Calculated properties

| Formula | System | Theory | Smallest bond length between Al of the adsorbate and Ir of the surface [Å] | Shortest bond from adsorbate Al to surface Al [Å] | Intra-adsorbate Al–C bond length [Å] | Intra-adsorbate C–H bond length [Å] |
|---|---|---|---|---|---|---|
| Al(CH3)2(ads) on (Al,Ir)-terminated IrAl(110) with preadsorbed Al (3.9 nm⁻²) | supercell area of 1.02 nm² | rev-vdW-DF2 | 2.68 | 3.06 | 2.00 | 1.10 |